First-principles data

H interstitial defect in a low-density amorphous InGaZnO₄ network (5.53 g cm⁻³), 168-atom sample no. 7
functional: r2SCAN + transition-state theory
remark: a learned potential made the glass; the activation energy is too high, to judge by measurements
log10 defect diffusivity (cm²/s), 100 °C, EF at conduction band minimum, trapping at q = -1: -16.3
log10 defect diffusivity (cm²/s), 200 °C, EF at conduction band minimum, trapping at q = -1: -13.1
log10 defect diffusivity (cm²/s), 300 °C, EF at conduction band minimum, trapping at q = -1: -11.1
log10 defect diffusivity (cm²/s), 400 °C, EF at conduction band minimum, trapping at q = -1: -9.6

interstitial H in amorphous Ga-Zn oxide (Ga:Zn = 1:1), 162-atom sample no. 6
functional: r2SCAN + transition-state theory
remark: a learned potential made the glass; the activation energy is too high, to judge by measurements
log10 of the defect diffusion coefficient in cm²/s for charge state +1 at 100 °C: -17.0
log10 of the defect diffusion coefficient in cm²/s for charge state +1 at 200 °C: -13.8
log10 of the defect diffusion coefficient in cm²/s for charge state +1 at 300 °C: -11.8
log10 of the defect diffusion coefficient in cm²/s for charge state +1 at 400 °C: -10.3

oxygen vacancy (V_O) in amorphous indium zinc oxide with In:Zn = 1:2, 156-atom sample no. 4
functional: HSE06 + transition-state theory with r2SCAN prefactors
remark: a learned potential made the glass; not checked against measurements
log10 of the defect diffusion coefficient in cm²/s for charge state +2 at 100 °C: -16.7
log10 of the defect diffusion coefficient in cm²/s for charge state +2 at 200 °C: -13.7
log10 of the defect diffusion coefficient in cm²/s for charge state +2 at 300 °C: -11.8
log10 of the defect diffusion coefficient in cm²/s for charge state +2 at 400 °C: -10.4

interstitial H in amorphous In-Zn-O with an In/Zn atomic ratio of 2/1, 168-atom sample no. 2
functional: HSE06 + transition-state theory with r2SCAN prefactors
remark: a learned potential made the glass; the activation energy is too high, to judge by measurements
log10 of the defect diffusion coefficient in cm²/s for charge state +1 at 100 °C: -19.0
log10 of the defect diffusion coefficient in cm²/s for charge state +1 at 200 °C: -15.1
log10 of the defect diffusion coefficient in cm²/s for charge state +1 at 300 °C: -12.6
log10 of the defect diffusion coefficient in cm²/s for charge state +1 at 400 °C: -10.8

interstitial hydrogen in amorphous indium gallium zinc oxide (In:Ga:Zn = 1:1:4), 156-atom sample no. 4
functional: HISS + transition-state theory with r2SCAN prefactors
remark: a learned potential made the glass; the activation energy is too high, to judge by measurements
log10 defect diffusivity (cm²/s), 100 °C, EF at conduction band minimum, trapping at q = -1: -28.3
log10 defect diffusivity (cm²/s), 200 °C, EF at conduction band minimum, trapping at q = -1: -22.6
log10 defect diffusivity (cm²/s), 300 °C, EF at conduction band minimum, trapping at q = -1: -18.7
log10 defect diffusivity (cm²/s), 400 °C, EF at conduction band minimum, trapping at q = -1: -16.1

oxygen vacancy (V_O) in amorphous indium gallium oxide with In:Ga = 1:5, 180-atom sample no. 7
functional: DD-PBE0 + transition-state theory with r2SCAN prefactors
remark: a learned potential made the glass; not checked against measurements
log10 of the defect diffusion coefficient in cm²/s for charge state +2 at 100 °C: -18.9
log10 of the defect diffusion coefficient in cm²/s for charge state +2 at 200 °C: -15.5
log10 of the defect diffusion coefficient in cm²/s for charge state +2 at 300 °C: -13.3
log10 of the defect diffusion coefficient in cm²/s for charge state +2 at 400 °C: -11.8

oxygen vacancy (V_O) in amorphous indium gallium zinc oxide with In:Ga:Zn = 1:4:1, 174-atom sample no. 2
functional: r2SCAN + transition-state theory
remark: a learned potential made the glass; not checked against measurements
log10 of the defect diffusion coefficient in cm²/s for charge state +2 at 100 °C: -16.6
log10 of the defect diffusion coefficient in cm²/s for charge state +2 at 200 °C: -13.5
log10 of the defect diffusion coefficient in cm²/s for charge state +2 at 300 °C: -11.5
log10 of the defect diffusion coefficient in cm²/s for charge state +2 at 400 °C: -10.1

interstitial H in amorphous In-Zn oxide (In:Zn = 5:1), 174-atom sample no. 3
functional: HSE06 (relaxed in HSE06) + transition-state theory with r2SCAN prefactors
remark: a learned potential made the glass; the activation energy is too high, to judge by measurements; corrected for the glass's own relaxation
log10 of the defect diffusion coefficient in cm²/s for charge state +1 at 100 °C: -16.1
log10 of the defect diffusion coefficient in cm²/s for charge state +1 at 200 °C: -13.1
log10 of the defect diffusion coefficient in cm²/s for charge state +1 at 300 °C: -11.1
log10 of the defect diffusion coefficient in cm²/s for charge state +1 at 400 °C: -9.8

interstitial hydrogen in amorphous indium gallium zinc oxide (In:Ga:Zn = 1:3:2), 168-atom sample no. 8
functional: DD-PBE0 + transition-state theory with r2SCAN prefactors
remark: a learned potential made the glass; the activation energy is too high, to judge by measurements
log10 of the defect diffusion coefficient in cm²/s for charge state +1 at 100 °C: -17.3
log10 of the defect diffusion coefficient in cm²/s for charge state +1 at 200 °C: -14.0
log10 of the defect diffusion coefficient in cm²/s for charge state +1 at 300 °C: -11.8
log10 of the defect diffusion coefficient in cm²/s for charge state +1 at 400 °C: -10.3

oxygen vacancy (V_O) in amorphous gallium zinc oxide with Ga:Zn = 2:1, 168-atom sample no. 4
functional: HSE06 (relaxed in HSE06) + transition-state theory with r2SCAN prefactors
remark: a learned potential made the glass; not checked against measurements
log10 defect diffusivity (cm²/s), 100 °C, EF at conduction band minimum, trapping at q = 0: -30.2
log10 defect diffusivity (cm²/s), 200 °C, EF at conduction band minimum, trapping at q = 0: -23.8
log10 defect diffusivity (cm²/s), 300 °C, EF at conduction band minimum, trapping at q = 0: -19.7
log10 defect diffusivity (cm²/s), 400 °C, EF at conduction band minimum, trapping at q = 0: -16.8

interstitial H in amorphous Ga-Zn-O with an Ga/Zn atomic ratio of 1/2, 156-atom sample no. 4
functional: DD-PBE0 + transition-state theory with r2SCAN prefactors
remark: a learned potential made the glass; the activation energy is too high, to judge by measurements
log10 defect diffusivity (cm²/s), 100 °C, EF at conduction band minimum, trapping at q = -1: -20.9
log10 defect diffusivity (cm²/s), 200 °C, EF at conduction band minimum, trapping at q = -1: -16.7
log10 defect diffusivity (cm²/s), 300 °C, EF at conduction band minimum, trapping at q = -1: -14.0
log10 defect diffusivity (cm²/s), 400 °C, EF at conduction band minimum, trapping at q = -1: -12.1

interstitial hydrogen in amorphous indium gallium zinc oxide (In:Ga:Zn = 1:2:1), 171-atom sample no. 7
functional: HSE06 (relaxed in HSE06) + transition-state theory with r2SCAN prefactors
remark: a learned potential made the glass; the activation energy is too high, to judge by measurements
log10 of the defect diffusion coefficient in cm²/s for charge state +1 at 100 °C: -16.8
log10 of the defect diffusion coefficient in cm²/s for charge state +1 at 200 °C: -13.6
log10 of the defect diffusion coefficient in cm²/s for charge state +1 at 300 °C: -11.5
log10 of the defect diffusion coefficient in cm²/s for charge state +1 at 400 °C: -10.1

oxygen vacancy (V_O) in amorphous indium gallium oxide with In:Ga = 1:1, mean over samples
functional: r2SCAN + transition-state theory
remark: a learned potential made the glass; not checked against measurements
log10 of the defect diffusion coefficient in cm²/s for charge state +2 at 100 °C: -20.0
log10 of the defect diffusion coefficient in cm²/s for charge state +2 at 200 °C: -16.2
log10 of the defect diffusion coefficient in cm²/s for charge state +2 at 300 °C: -13.7
log10 of the defect diffusion coefficient in cm²/s for charge state +2 at 400 °C: -11.9

interstitial hydrogen in amorphous indium gallium zinc oxide (In:Ga:Zn = 3:1:1), 168-atom sample no. 8
functional: HISS + transition-state theory with r2SCAN prefactors
remark: a learned potential made the glass; the activation energy is too high, to judge by measurements; the highest saddle's energy is only estimated
log10 of the defect diffusion coefficient in cm²/s for charge state +1 at 100 °C: -21.5
log10 of the defect diffusion coefficient in cm²/s for charge state +1 at 200 °C: -17.0
log10 of the defect diffusion coefficient in cm²/s for charge state +1 at 300 °C: -14.1
log10 of the defect diffusion coefficient in cm²/s for charge state +1 at 400 °C: -12.0